According to SG4, monoclinic Sc2FeSiSn (C2/m) has an electronic density of states near the Fermi level (within about 0.4 eV) of 0.682 states/eV per atom. At the HSE12s level, Ti incorporated on the Sc sublattice in cubic YScRhNi (F-43m) (on 1 of 8 sublattice sites) shows an electronic density of states near the Fermi level (within about 0.4 eV) of 0.516 states/eV per atom. According to WC, a neutral Ru vacancy in cubic Cr2Ru (Fd-3m) (calculated in a cell of 24 atoms) has an electronic density of states near the Fermi level (within about 0.4 eV) of 0.906 states/eV per atom. At the r²SCAN level, tetragonal Ba3Fe2SnO9 (P4/mmm) shows an electronic density of states near the Fermi level (within about 0.4 eV) of 0.123 states/eV per atom and a maximum site-projected spin moment of 3.397 μB. According to SOGGA, a neutral Zn-on-Sr antisite in SrZn2InGa (I4mm) (25-atom cell) has an electronic density of states near the Fermi level (within about 0.4 eV) of 0.364 states/eV per atom. According to HSEsol, a neutral B interstitial defect in cubic Ir7Si (Fm-3m) (calculated in a cell of 32 atoms) has an electronic density of states near the Fermi level (within about 0.4 eV) of 0.496 states/eV per atom. At the r²SCAN level, tetragonal La2Zn2In (P4/mbm) shows an electronic density of states near the Fermi level (within about 0.4 eV) of 0.762 states/eV per atom. At the v2-sregTM level, trigonal Nb3V2CN4 (P3m1) shows an electronic density of states near the Fermi level (within about 0.4 eV) of 0.398 states/eV per atom. According to SOGGA, TaSiC2 (R3m) has an electronic density of states near the Fermi level (within about 0.4 eV) of 0.310 states/eV per atom. According to PBEsol, a neutral Ti-on-Pd antisite (site 3 of 5) in TiPd14Sn (P4/mmm) (32-atom cell) has an electronic density of states near the Fermi level (within about 0.4 eV) of 0.885 states/eV per atom. At the PBEsol level, trigonal ordered Hf0.5Zr1.5Al (P-3m1) shows an electronic density of states near the Fermi level (within about 0.4 eV) of 0.939 states/eV per atom, a shear modulus (VRH average) of 59.05 GPa, an E_VRH of 150.8 GPa, a highest phonon frequency at q = 0 for the cell used in the calculation of 306.7 cm-1, a ΔH_mix relative to Zr2Al (P63/mmc) and Hf2Al (P63/mmc) of -1.027 meV atom⁻¹ and a νH of 0.277. At the r²SCAN level, Mn incorporated on the Mg sublattice in cubic Mg2Sc6O (Fm-3m) (on 1 of 8 sublattice sites) shows an electronic density of states near the Fermi level (within about 0.4 eV) of 0.943 states/eV per atom, a spin polarization ratio near the Fermi energy of 0.16 %, a total magnetic moment per cell of 2.908 μB and a maximum site-projected spin moment of 4.187 μB. At the r2SCAN+SOC level, rhombohedral Hf2Ta2WC5 (R-3m) shows an electronic density of states near the Fermi level (within about 0.4 eV) of 0.284 states/eV per atom. At the r²SCAN level, a neutral Ge vacancy (next to 2 Ge and 2 Sn) in tetragonal ordered Sn0.25Ge0.75 (I-42d) (calculated in a cell of 32 atoms) shows an electronic density of states near the Fermi level (within about 0.4 eV) of 0.187 states/eV per atom. According to rVV10, orthorhombic UFe2B6 (Immm) has an electronic density of states near the Fermi level (within about 0.4 eV) of 0.705 states/eV per atom, a spin polarization ratio near the Fermi energy of 26.09 % and a maximum site-projected spin moment of 1.200 μB. At the HSE06 level, monoclinic Rh2CuAl8 (C2/m) shows an electronic density of states near the Fermi level (within about 0.4 eV) of 0.244 states/eV per atom. At the r2SCAN+D3(BJ) level, neutral Nb on the Mo site (site 1 of 6) in orthorhombic TiNbMo14 (Cmmm) (calculated in a cell of 32 atoms) shows an electronic density of states near the Fermi level (within about 0.4 eV) of 0.516 states/eV per atom. According to PBEsol, Zn substituting for Al (13-fold site) in IrAl2 (P31m) (1 in 36) has an electronic density of states near the Fermi level (within about 0.4 eV) of 0.269 states/eV per atom. According to rev-vdW-DF2, neutral interstitial Ga in hexagonal Ba3CaGa3 (P6_3/mmc) (calculated in a cell of 42 atoms) has an electronic density of states near the Fermi level (within about 0.4 eV) of 0.602 states/eV per atom. Experiment gives Co2MnGa (Fm-3m) an ordered moment of 3 μB (L21, for Mn). At the PBEsol level, Heusler Co2MnGa shows an electronic density of states near the Fermi level (within about 0.4 eV) of 0.707 states/eV per atom, a spin polarization ratio near the Fermi energy of 59.64 % and a maximum site-projected spin moment of 2.641 μB. At the r²SCAN level, Ge incorporated on the Si sublattice (9-fold site) in orthorhombic pentaniobium trisilicide (Fmmm) (on 1 of 12 sublattice sites) shows an electronic density of states near the Fermi level (within about 0.4 eV) of 0.393 states/eV per atom. At the r²SCAN level, Sn incorporated on the Ga sublattice (site 1 of 5) in orthorhombic Ba2CuGa7 (C222) (on 1 of 21 sublattice sites) shows an electronic density of states near the Fermi level (within about 0.4 eV) of 0.320 states/eV per atom. At the HISS level, W incorporated on the Mo sublattice in rhombohedral V3Mo3Sb2 (R32) (on 1 of 12 sublattice sites) shows an electronic density of states near the Fermi level (within about 0.4 eV) of 0.463 states/eV per atom. According to OFR2, As incorporated on the Sn sublattice in hexagonal Ti2SnN (P6_3/mmc) (on 1 of 8 sublattice sites) has an electronic density of states near the Fermi level (within about 0.4 eV) of 0.650 states/eV per atom.